G0W0 with the Bethe-Salpeter equation (from r2SCAN) gives ZnBeO2 (space group I-42d, tetragonal) a theoretical E_g^opt (G0W0+BSE) of 5.12 eV, an energy of the lowest-lying direct excitonic state at the G₀W₀+BSE level of 5.12 eV and a theoretical E_b of the optical-gap exciton of 0.36 eV.

LDA gives naldrettite (Pd2Sb) a net spin moment of 0.00 μB/atom.

r²SCAN predicts that Y4GaN3 (space group P63/mmc, hexagonal) has an elongation of the equilibrium crystal habit of 1.15, a flatness of the Wulff construction of 1, a mean surface energy of the equilibrium morphology of 1.53 J/m2, a formation energy of a 5 nm nanoparticle of -1.373 eV/atom, a Wulff crystal sphericity of 0.96 and an area fraction of {0001} facets in the Wulff shape of 3.7 %.

r²SCAN predicts that PrThCo4 (space group R3m, rhombohedral) has a formation energy from the elements of 0.04 eV/atom.

r²SCAN predicts that the W24Mo7Ge(211) surface (space group Fm-3m, cubic) has a specific surface energy of 3.48 J/m2.

r2SCAN+U predicts that Y2MoO6 (space group C2/c) has a theoretical smallest direct gap of 2.48 eV and a theoretical band gap with SOC of 2.47 eV.

r2SCAN+U predicts that Nd8BiCr7O24 (space group P-1, triclinic) has a volume per atom of 12.2 Å^3/atom.

the study of a defect (r2SCAN, along one configuration coordinate) predicts that Sb on V's site in Ba2V2O7 (space group P-1) has a FWHM of the defect emission band at 300 K of 0.66 eV and a defect electron-phonon coupling strength (Huang-Rhys S) of 29.7.

HSE06 gives LiAlO2 (space group I-42d, tetragonal) a theoretical E_g of 6.97 eV.

r²SCAN gives CrFe11Si4 (space group R-3m, rhombohedral) a volume per atom of 11.1 Å^3/atom.

r²SCAN gives ordered Fe3Sn0.5Si0.5 (space group P4/mmm, tetragonal) a net spin moment of 1.89 μB/atom.

r²SCAN gives the FeAl6(221) surface (space group Cmcm, orthorhombic) (no spin) an electron work function of 4.41 eV.

r²SCAN gives DyAl3 (space group Pm-3m) a volume per atom of 18.9 Å^3/atom.

r²SCAN gives the NaAlSe2(110) surface (space group I4/mcm, tetragonal) (remark: may be polar) a specific surface energy of 0.95 J/m2.

r2SCANh predicts that Be16Ge8Si8SbP31 (space group P1, triclinic) has a formation energy from the elements of -0.39 eV/atom.

G0W0@r2SCAN gives L21 Co2TiSn (start: r²SCAN) a quasiparticle residue Z_F at the Fermi surface in G₀W₀ starting from r2SCAN of 0.64, a quasiparticle band narrowing at the Fermi energy (G₀W₀ on top of r²SCAN) of 14 % and a r2SCAN+G0W0 occupied QP bandwidth of 7.05 eV.